DFT results

cubic Y₆In₂O (Fm3̄m)
functional: DFT-r2SCAN
shear modulus: 32.2 GPa
Young's modulus: 83.0 GPa
Poisson ratio: 0.29
density: 5.67 g/cm³
hydrostatic bulk modulus: 65.3 GPa
universal anisotropy index: 0.46

trigonal TaNbCTe₂ (P3m1)
functional: r²SCAN+rVV10
shear modulus: 47.0 GPa
Young's modulus: 113 GPa
Poisson ratio: 0.20
density: 9.08 g/cm³
hydrostatic bulk modulus: 52.1 GPa
universal anisotropy index: 2.7

Ca4AlSn3 (Pmm2)
functional: DFT-r2SCAN
shear modulus: 28.0 GPa
Young's modulus: 68.6 GPa
Poisson ratio: 0.22
density: 3.77 g/cm³
hydrostatic bulk modulus: 41.3 GPa
universal anisotropy index: 0.28

tetragonal Ca₂Ag₃InAl₄ (P4̄m2)
functional: DFT-r2SCAN
shear modulus: 24.8 GPa
Young's modulus: 66.2 GPa
Poisson ratio: 0.33
density: 4.89 g/cm³
hydrostatic bulk modulus: 66.6 GPa
universal anisotropy index: 0.50